Simulation summary

We ran r2SCAN meta-GGA on Hf2ZrZn9 (space group R-3m, #166) and found that its occupation n_5d per Hf atom is 3.7, its occupied Hf 5d band centre relative to EF is -1.79 eV, its occupation n_4d per Zr atom is 3.7, its occupied Zr 4d band centre relative to EF is -1.69 eV, its occupation n_3d per Zn atom is 9.9 and its occupied Zn 3d band centre relative to EF is -7.61 eV. We ran r2SCAN meta-GGA on Y2CoPt (space group Pmc2_1, #26) and found that its occupation n_4d per Y atom is 2.0, its occupied Y 4d band centre relative to EF is -2.20 eV, its occupation n_3d per Co atom is 7.8, its occupied Co 3d band centre relative to EF is -2.04 eV, its occupation n_5d per Pt atom is 9.0 and its occupied Pt 5d band centre relative to EF is -3.78 eV. We ran r2SCAN meta-GGA on SrMg6Ge2 (space group P4/mmm, #123) and found that its occupation n_4s per Ge atom is 1.7, its occupied Ge 4s band centre relative to EF is -8.46 eV, its occupation n_4p per Ge atom is 4.0 and its occupied Ge 4p band centre relative to EF is -2.45 eV. We ran r2SCAN meta-GGA on Hf3NiPd2GaAl2 (space group Amm2, #38) and found that its occupation n_4s per Ga atom is 1.1, its occupied Ga 4s band centre relative to EF is -7.06 eV, its occupation n_4p per Ga atom is 2.5, its occupied Ga 4p band centre relative to EF is -3.18 eV, its occupation n_3p per Al atom is 2.4 and its occupied Al 3p band centre relative to EF is -3.18 eV.